{"formula": "amorphous In-Zn oxide (In:Zn = 5:1)", "case": "O atom (neighbours In at 2.09 Å (which has 6 O), In at 2.09 Å (6 O), In at 2.13 Å (6 O)), defect-free, quenched sample 1, 1 eV broadening, energy scale calibrated to ZnO's measured peak", "xc": "r2SCAN with half a core hole", "remark": "such values missed their lab check; a learned potential made the glass", "O K-edge absorption threshold (taken at a cross-section of 0.25 Mb) [eV]": 531.14, "centroid energy of the O K-edge absorption spectrum between 528 and 548 eV [eV]": 538.18, "1st peak energy in O K-XANES (of 3 peaks) [eV]": 533.3, "energy of the 2nd of 3 peaks in the O K-edge XANES [eV]": 537.8, "hν at O K-edge XAS peak 3 of 3 [eV]": 539.8}
{"formula": "amorphous In-Ga oxide (In:Ga = 1:5)", "case": "O atom (neighbours Ga at 1.86 Å (which has 5 O), Ga at 1.89 Å (5 O), Ga at 1.91 Å (4 O)), defect-free, quenched sample 6, 1 eV broadening, energy scale calibrated to ZnO's measured peak", "xc": "r2SCAN with half a core hole", "remark": "such values missed their lab check; a learned potential made the glass", "O K-edge absorption threshold (taken at a cross-section of 0.25 Mb) [eV]": 533.01, "centroid energy of the O K-edge absorption spectrum between 528 and 548 eV [eV]": 539.16, "1st peak energy in O K-XANES (of 3 peaks) [eV]": 535.3, "energy of the 2nd of 3 peaks in the O K-edge XANES [eV]": 540.0, "hν at O K-edge XAS peak 3 of 3 [eV]": 544.8}
{"formula": "amorphous InGaZnO₄ generated with a cooling rate of 270 K/ps", "case": "O atom (neighbours In at 2.09 Å (which has 6 O), In at 2.10 Å (5 O), In at 2.30 Å (6 O)), quenched sample #8, defects: none, rearranged to lower energy, broadening: 1 eV, energy calibration: measured ZnO peak", "xc": "r2SCAN with half a core hole", "remark": "such values missed their lab check; a learned potential made the glass", "O K-edge absorption threshold (taken at a cross-section of 0.25 Mb) [eV]": 530.90, "centroid energy of the O K-edge absorption spectrum between 528 and 548 eV [eV]": 538.34, "1st peak energy in O K-XANES (of 4 peaks) [eV]": 532.9, "energy of the 2nd of 4 peaks in the O K-edge XANES [eV]": 535.6, "hν at O K-edge XAS peak 3 of 4 [eV]": 537.7, "O K-edge XAS peak position (4th of 4 peaks) [eV]": 543.5}